Task: estimate the r²SCAN+rVV10 result for a substrate-free Hf0.5Zr0.5O2 film with a thickness of 8 cation layers, cut parallel to the (110) plane of the polar Pca21 crystal (polar axis: c, cation order: alternating Hf/Zr planes, biaxial strain: +1.5%, adsorbates: none) (remark: not checked against measurements; rough).
Answer: energy of a triplet state above the singlet 4.6 eV